S on Si's site in diamond cubic Si (space group Fd-3m) (net spin 0 μB at charge +2 and 1 μB at charge +1) was studied in HSE (remark: such energies were too low in their lab check), where its vertical photoluminescence energy for electron capture at charge +2 equals 0.58 eV, its E_abs for electron photoemission to the conduction band from q = +1 (vertical) equals 0.63 eV, its vertical PL energy, valence band hole captured by the defect at q = +1 equals 0.50 eV and its vertical valence-band-to-defect transition energy, initial charge +2 equals 0.56 eV.